Calculated properties

orthorhombic TaMoW$_6$ (Cmmm) | DFT-HSE06 | formation energy -0.05 eV per atom
BaSrAu3Al4As (Pmm2) | MS-PBEl | formation energy -0.67 eV per atom
CaAgBi (P4/nmm) | LAK (remark: doubtful: it includes the strain energy of another functional's geometry) | formation energy -0.46 eV per atom
cubic BeFe$_2$Si (Fm$\bar{3}$m) | DFT (LDA) (remark: doubtful: it includes the strain energy of another functional's geometry) | formation energy -0.54 eV per atom